gaseous SeMe(CF3), name: methyl(trifluoromethyl)selenium | binary-encounter-Bethe (BEB) theory on G0W0 levels//ωB97X-D3(BJ) (remark: not checked against measurements) | total electron-impact ionization cross section at 70 eV: 11.5 Å² | total electron-impact ionization cross section at 100 eV: 11.6 Å² | total electron-impact ionization cross section at 200 eV: 9.84 Å² | total electron-impact ionization cross section at 500 eV: 6.11 Å² | total electron-impact ionization cross section at 1000 eV: 3.80 Å²
ferroelectric orthorhombic hafnium(IV) oxide, H-Al pair (H(i)–Al(Hf)), charge +1, spin 1/2, about C1 symmetry, nucleus: Hf with 7 O at 2.04 to 2.23 Å, 2.04 Å from the atom with the most spin | HSE06 (remark: a lower, rearranged state exists; the electron may be partly the host's own) | net spin on the atom (in its Voronoi cell): -0.018 electrons | net s spin on the atom (in its PAW sphere): -0.001 electrons | net p spin on the atom (in its PAW sphere): -0.001 electrons | net d spin on the atom (in its PAW sphere): -0.017 electrons
aqueous oxidation of the Si-Si bond of SiH3-SiH3 (a cluster model of silicon) by H2O2 with HCl, +3 explicit H2O, [preassociated etchant] = 1 M, stepwise oxidation | ωB97M-V/SMD//B3LYP-D4 (remark: this method missed its lab check; the change with temperature is unreliable; the vibrations don't confirm a saddle) | Gibbs energy barrier at 80 °C (largest rise from the reactants or any minimum reached first): 143.0 kJ/mol | log10 of the Eyring rate per bond in s⁻¹ (80 °C, 1 mol/L of preassociated etchant): -8.3
hydroxylated α-Al2O3(0001), with 15.3 bridging OH per nm², reaction O-H* + Ga(NMe2)3 → O-Ga(NMe2)2* + HNMe2 (first ligand exchange), 1.37 nm² supercell | HSE06-D3(BJ)//r2SCAN+rVV10 (remark: r2SCAN+rVV10 missed its lab check on barriers; a lower path may exist; other bonds change too) | reverse barrier (from the adsorbed products): 0.64 eV | overall barrier (largest rise from any state to a later one, desorption included): 0.69 eV
amorphous oxide with a metal composition of In:Ga:Zn = 3:2:1, O atom (bonded to 3 In and 1 Ga at 1.83 to 2.29 Å), quenched, defect-free, sample ID 3 | r²SCAN (remark: such values missed their lab check; a learned potential made the glass) | quadrupole coupling C_Q of ¹⁷O: -3.42 MHz | field-gradient asymmetry η: 0.66
polar orthorhombic (Pca21) ZrO2 with In on 6.25% of the cation sites and compensating vacancies on 1.56% of the O sites, (111) film at -2% biaxial strain, one quasi-random Zr30In2O63 cell, uniform polarization reversal through the tetragonal structure | PBEsol (remark: not checked against measurements) | switching barrier: 24.3 meV per formula unit | energy of the reversed state relative to the start, with the dopants left in place: 6.5 meV per formula unit | spontaneous polarization (half the charge switched along c): 52.7 μC/cm²
chlorinated rutile TiO2(110), with 2.6 terminal Cl and 2.6 bridging Cl per nm², O atom (bonded to Ru; one of 2 alike) of intact adsorbed RuO4, surface coverage 0.87 nm⁻² | r2SCAN ΔSCF on r2SCAN+rVV10 geometries (remark: its lab check passed, but had no case like this; less sure, as electrons probably drifted into a level that the hole pulls down) | core-level O 1s binding energy (from the vacuum level of the adsorbate-free surface, calibrated to one measured line): 538.06 eV | core-level O 1s binding-energy shift (relative to the substrate's own line): 1.48 eV | final-state (screening) part of the O 1s shift (relative to the substrate's own line): -0.73 eV
gas-phase protolysis Pt(CH3)2(cod) + (CH3)3CNH2 → Pt((CH3)3CNH)(CH3)(cod) + CH4, cod: 1,5-cyclooctadiene | ωB97X-D3(BJ) | activation entropy at 298 K and 1 bar (from separated reactants, singlet path): -194.5 J/(mol K) | zero-point contribution to the activation enthalpy (from separated reactants, singlet path): -7.8 kJ/mol
amorphous In-Ga-O with In:Ga = 2:1, O atom (bonded to 2 In and 2 Ga; 3.44 Å from the defect) at an O vacancy with one H 2.6 Å away (charge -1; as H on metal; the missing O was bonded to 2 In and 1 Ga; the metals nearest to the vacant site are In at 1.4 Å, In at 1.9 Å, Ga at 2.2 Å, In at 3.4 Å and In at 3.4 Å) | r²SCAN (remark: not checked against measurements; a learned potential made the glass; metals trap two of the electrons, and in HSE06 such forms are almost never as stable as charge +1; without the cell's charged background, about 0.2 eV higher per unit of positive charge; with the core hole its sign may differ) | initial-state O 1s binding-energy shift (relative to its element's mean in the defect-free film): 0.26 eV | initial-state O 1s binding-energy shift (relative to the same atom without the defect): -0.07 eV
amorphous SiOCN with 11 at.% H (Si40O40N18C10H14 model), reaction Si-O + H2S → Si-SH + H-O of one molecule with one Si-O bond, single typical site: bond length 1.62 Å, Si under attack with 3 O and 1 N neighbors, departing O with 2 Si neighbors and a bond angle of 120° | PBE0-D3(BJ) on r2SCAN+rVV10 geometries (remark: the glass is a bond-switching model; the attacked bond doesn't fully break) | theoretical gap of the cell at Γ (at the transition state): 5.42 eV | theoretical gap of the cell at Γ (in the product): 5.97 eV
near-interface V_Si at SiO2/relaxed Si0.5Ge0.5(001), 1.8 Å into the Si0.5Ge0.5 from interface 2, at a site bonded to 1 Ge + 1 O + 2 Si | HISS (remark: one site in one model; one charge is only metastable; the defect moves or rebonds away from this site; includes a wider rearrangement of the stack; the same calculation in HSE06 missed its lab check) | transition level above valence band of Si0.5Ge0.5 (+2/+1): -0.27 eV
monoclinic ZrO2(-111) hydroxylated to 4.5 bridged OH groups/nm², C atom (in C6H4N3; bonded to N and 2 C; one of 2 alike) of reacted benzotriazole (split into C6H4N3 (on Zr) and H (on O)), surface coverage 0.75 nm⁻² | PBEsol ΔSCF on r2SCAN+rVV10 geometries (remark: not checked against measurements; other products may be lower) | core-level C 1s binding-energy shift (relative to C bonded to N and 2 C in gaseous benzotriazole, a mean over 2 such atoms): -1.31 eV
the reaction Ir(CH2CHCH2)(CO)3* → Ir(CH2CHCH)(CO)3* + H* on Ir(100) | rev-vdW-DF2 (remark: this method missed its lab check; it probably has a faster way to split) | activation barrier from the adsorbed reactant: 0.50 eV | energy of the transition state relative to the gas-phase reactant: -4.61 eV
gas-phase abstraction by CH3 from Ir(EtCp)(CO)2, giving Ir(cyclo[C(CHCH3)CHCHCHCH])(CO)2 and CH4 | ωB97M-V//ωB97X-D3(BJ) | Eckart tunneling factor at the highest transition state (100 °C): 7.5 | Eckart tunneling factor at the highest transition state (200 °C): 3.3 | Eckart tunneling factor at the highest transition state (300 °C): 2.2 | Eckart tunneling factor at the highest transition state (400 °C): 1.8
dimerized Ge(100)-(2×1) with one terminal Ge-Cl bond per dimer atom, etch step (*Ge)2(*GeCl)GeCl + H2O(g) → (*Ge)2(*GeCl)Ge(OH) + HCl(g) (H2O replacing Cl), 1.28 nm² surface cell | HSE06-D3(BJ)//r2SCAN+rVV10 with a ωB97M-V cluster correction (remark: r2SCAN+rVV10 missed its lab check on barriers) | transition-state energy (relative to the separated reactants): 0.41 eV | reverse barrier (from the adsorbed products): 0.05 eV
reaction C2H2* → 2 CH* on Al-terminated θ-CuAl2(001) precovered with 5.5 N per nm², surface cell area 1.46 nm² | harmonic transition-state theory on RPBE//rev-vdW-DF2 (remark: the barrier may be too high, as the path starts above the reactants' lowest state; the surface itself rearranges; the layer rearranges into a higher form than its reference, and a lower one may exist; any barrier to entering the layer is left out) | log10 of the reaction probability per collision from the gas (300 °C, if the layer doesn't block it): -1.6
HfN (hafnium(III) nitride) (Fm-3m), In diffusing by the vacancy mechanism, substitutional on the N site, paired with V_N | optB86b-vdW on r2SCAN geometries (remark: the same calculation in r2SCAN missed its lab check) | activation energy of diffusion at a fixed vacancy concentration: 2.90 eV
amorphous In-Ga-Zn oxide (In:Ga:Zn = 1:4:1), In atom (bonded to 5 O; 3.75 Å from the defect) at interstitial H (charge -1; as H on metal; nearest metals Ga at 1.8 Å, In at 1.9 Å, Ga at 2.2 Å, Ga at 3.2 Å and Ga at 3.3 Å) | r²SCAN (remark: not checked against measurements; a learned potential made the glass; usually not the lowest form at this charge; includes a lasting rearrangement of the glass; without the cell's charged background, about 0.2 eV higher per unit of positive charge; with the core hole its sign may differ) | initial-state In 1s binding-energy shift (relative to its element's mean in the defect-free film): 0.35 eV | initial-state In 1s binding-energy shift (relative to the same atom without the defect): -0.24 eV
third transition state in the aqueous cleavage of the Si-N bond of Si(NH2)2(OH)-NHSiH3 (a cluster model of silicon nitride) by HF with acetic acid, 3 further explicit waters, etchant at 1 mol/L, its parts already together, associative path; at this point: Si-O forms | B3LYP-D4/C-PCM | magnitude of the imaginary frequency: 58 cm-1 | Si-O distance (forming bond): 2.720 Å
reaction H2O* + O* → 2 OH* on Si/Ti-terminated C54-TiSi2(131) (axes a < b < c) | RPBE//rev-vdW-DF2 (remark: not checked against measurements) | reaction energy (each species adsorbed separately): -0.13 eV
antimony diffusion along the (10-12)[1-210] symmetric tilt grain boundary in hexagonal close-packed ruthenium | PBEsol (remark: the same calculation in r2SCAN missed its lab check) | activation energy including any defect formation (along [1-210]): 3.67 eV | activation energy including any defect formation (along [10-1-1]): 4.21 eV | activation energy in the easiest direction minus the bulk's: -1.34 eV | activation energy in the easiest direction minus the bulk's, plus the segregation energy: -1.76 eV
the reaction WOCl4* → WOCl3* + Cl* on Si-terminated tetragonal WSi2(112) precovered with 5.6 I per nm², 1.24 nm² cell | r2SCAN+rVV10//rev-vdW-DF2 (remark: the same calculation in rev-vdW-DF2 missed its lab check on clean surfaces' barriers; the layer has a lower arrangement that the search missed; the barrier may be too high, as the path starts above the reactants' lowest state; the saddle has no imaginary mode on a rigid slab; the surface itself rearranges; the layer rearranges into a higher form than its reference, and a lower one may exist; may include a further rebuilding of the surface; any barrier to entering the layer is left out) | energy of the transition state relative to the gas-phase reactant: -0.28 eV
SiH3CH3* → SiH2CH3* + H* on the Si-terminated tetragonal MoSi2(112) surface with 1.8 C6H6/nm² preadsorbed, surface cell area 1.65 nm² | rev-vdW-DF2 | Si-H distance in the transition state (breaking bond): 1.71 Å | magnitude of the transition state's imaginary frequency (rigid slab): 258 cm-1 | net Bader charge on the adsorbate in the transition state: -0.29 e | zero-point correction to the forward barrier: -0.06 eV
ScF3(100), fivefold site, ligand transfer F* + AlCl2(CH3) → Cl* + AlFCl(CH3), which hands Cl to a top Sc atom (originally bonded to 5 F), 1.62 nm² surface cell | rev-vdW-DF2//r2SCAN+rVV10 (remark: not checked against measurements) | adsorption energy before reaction (negative if bound): -2.47 eV | reaction energy (from the separated reactants to the separated products): -0.13 eV